1. O interstitial in 5:1:6 (In:Ga:Zn) amorphous In-Ga-Zn oxide, at a site where it rests at charge 0 as a peroxide ion, with O bonded to Zn at 1.97 Å, Zn at 1.99 Å, and O bonded to In at 2.15 Å, In at 2.24 Å: DFT (r2SCAN) (remark: a learned potential made the glass; not checked against measurements, and a related check on crystals missed; a single hole may be bound too weakly; one site in one model; includes a lasting rearrangement of the glass; a lower form of another sort isn't counted) effective correlation energy U_eff -0.84 eV
2. near-interfacial C_i defect in the SiO2-on-4H-SiC(1-100) structure, 5.7 Å into the amorphous SiO2 from interface 1, bonded to 1 O + 1 Si at charge +2, bonded to 1 O + 2 Si at charge -2: DFT (r2SCAN) (remark: one site in one model; includes a wider rearrangement of the stack; its depth differs with its charge; the same calculation in HSE06 missed its lab check) effective correlation energy U for defect charge q = +1 0.20 eV
3. gallium vacancy near the heterointerface of pseudomorphic Al0.25Ga0.75N grown on GaN(0001), 1.6 Å into the GaN from interface 2, the N face, (000-1), of GaN against Al0.25Ga0.75N, at a site bonded to 4 N: DFT (r2SCAN) (remark: one site in one model; the same calculation in HSE06 missed its lab check) effective correlation energy U for defect charge q = -1 0.43 eV, effective correlation energy U for defect charge q = -2 0.42 eV
4. Ga-site vacancy close to the interface of SiO2 on the polar Al0.25Ga0.75N faces, 5.8 Å into the Al0.25Ga0.75N from interface 1, the metal face, (0001), of Al0.25Ga0.75N against SiO2, at a site bonded to 4 N: DFT (r2SCAN) (remark: one site in one model; the defect moves or rebonds away from this site; includes a wider rearrangement of the stack; not converged with the cell's size; an unsure charge correction; a broken-symmetry spin state; the same calculation in HSE06 missed its lab check) effective correlation energy U for defect charge q = +2 -0.94 eV
5. O vacancy near the interface of m-ZrO2(001) on a-SiO2, 2.6 Å into the monoclinic ZrO2 from interface 2, at a site bonded to 4 Zr: HISS (remark: one site in one model; the same calculation in HSE06 missed its lab check) effective correlation energy U for defect charge q = +1 0.21 eV
6. vacant Ge site near the interface between a SiO2 layer and the underlying Si0.5Ge0.5(001) held at the in-plane lattice constant of Si, 4.9 Å into the Si0.5Ge0.5 from interface 1, at a site bonded to 2 Ge + 2 Si: hybrid DFT (HSE06) (remark: one site in one model; this method missed its lab check) effective correlation energy U for defect charge q = 0 0.46 eV
7. nitrogen on the oxygen site near the Al2O3/Al0.25Ga0.75N(0001) interface, 2.8 Å into the amorphous Al2O3 from interface 1, the Ga face, (0001), of Al0.25Ga0.75N against Al2O3, at a site bonded to 4 Al: TASK (remark: one site in one model; includes a wider rearrangement of the stack; its depth differs with its charge; the same calculation in HSE06 missed its lab check) effective correlation energy U for defect charge q = +2 0.62 eV, effective correlation energy U for defect charge q = +1 0.87 eV, effective correlation energy U for defect charge q = 0 -1.06 eV
8. vacant Si site near the boundary between SiO2 and a Si(111) substrate, 4.9 Å into the Si from interface 1, at a site bonded to 4 Si: HISS (remark: one site in one model; a nearby site is lower; a lower state of another sort isn't counted; the same calculation in HSE06 missed its lab check) effective correlation energy U for defect charge q = +1 0.41 eV, effective correlation energy U for defect charge q = 0 0.71 eV
9. O-vacancy defect near the interface between HfO2 and Ge(001), 0.2 Å into the amorphous HfO2 from interface 2, the lower (001) face of Ge against HfO2, at a site bonded to 2 Ge + 1 Hf: DFT (r2SCAN) (remark: one site in one model; includes a wider rearrangement of the stack; the same calculation in HSE06 missed its lab check) effective correlation energy U for defect charge q = -1 -0.58 eV
10. interstitial H near the interface of Al2SiO5 on GaN(0001), 1.8 Å into the amorphous Al2SiO5 from interface 1, the Ga face, (0001), of GaN against Al2SiO5, bonded to 1 O at charge +1, bonded to 1 Si at charge -1: hybrid DFT (HSE06) (remark: one site in one model; includes a wider rearrangement of the stack; the H stays a proton, with its electrons on the stack's own atoms; not converged with the cell's size; its depth differs with its charge; this method missed its lab check) effective correlation energy U for defect charge q = 0 -3.46 eV
11. Ga_As near the Al2O3/As-terminated GaAs(001) interface, 3.4 Å into the GaAs from interface 2, the lower As-terminated (001) face of GaAs against Al2O3, at a site bonded to 4 Ga: HISS (remark: one site in one model; not converged with the cell's size; the same calculation in HSE06 missed its lab check) effective correlation energy U for defect charge q = -1 0.37 eV
12. H interstitial near the interfaces of a HfO2/SiO2/Si(001) gate stack, 1.3 Å into the amorphous SiO2 from interface 1, the upper (001) face of Si against SiO2, bonded to 1 Si at charge +1, bonded to 1 Si at charge -1: hybrid DFT (HSE06) (remark: one site in one model; its rebonding leaves an atom further out short of a bond; not converged with the cell's size; this method missed its lab check) effective correlation energy U for defect charge q = 0 -0.25 eV
13. interstitial O near the interface of amorphous SiO2 on amorphous InGaZnO4 (model 2), 1.9 Å into the amorphous SiO2 from interface 2, bonded to 1 O at charge +1, bonded to 1 In + 1 Si at charge -2: TASK (remark: one site in one model; includes a wider rearrangement of the stack; the defect moves or rebonds away from this site; not converged with the cell's size; the same calculation in HSE06 missed its lab check) effective correlation energy U for defect charge q = 0 0.45 eV, effective correlation energy U for defect charge q = -1 -1.26 eV
14. Cu on Ga's site near the interface of amorphous Al2O3 on amorphous InGa3Zn2O8, 0.4 Å into the amorphous InGa3Zn2O8 from interface 1, at a site bonded to 4 O: TASK (remark: one site in one model; includes a wider rearrangement of the stack) effective correlation energy U for defect charge q = 0 2.30 eV
15. Al vacancy near the Si3N4/polar-Al0.25Ga0.75N interfaces, 5.8 Å into the Al0.25Ga0.75N from interface 1, the metal face, (0001), of Al0.25Ga0.75N against Si3N4, at a site bonded to 4 N: DFT (r2SCAN) (remark: one site in one model; the defect moves or rebonds away from this site; the same calculation in HSE06 missed its lab check) effective correlation energy U for defect charge q = +2 -0.14 eV, effective correlation energy U for defect charge q = +1 -0.40 eV, effective correlation energy U for defect charge q = 0 1.04 eV
16. gallium on the arsenic site near the HfO2/GaAs(110) interface, 1.1 Å into the GaAs from interface 1, the upper (110) face of GaAs against HfO2, at a site bonded to 3 Ga + 1 Hf: HISS (remark: one site in one model; not converged with the cell's size; the same calculation in HSE06 missed its lab check) effective correlation energy U for defect charge q = 0 1.30 eV, effective correlation energy U for defect charge q = -1 0.12 eV